Computed values

r2SCAN + T-matrix and Boltzmann transport predicts that tungsten incorporated on the gallium sublattice in ZnInGaO4 in R3m (ordered model, q = +3, n_def = 1×10²⁰ cm⁻³, without phonon-carrier scattering) (remark: this method missed its lab check on dopants that give free carriers; the defect's scattering is probably a little low; the real, disordered material conducts heat much less well) has a mean phonon-defect scattering rate τ⁻¹ at a frequency of 2 THz of 32 ns⁻¹.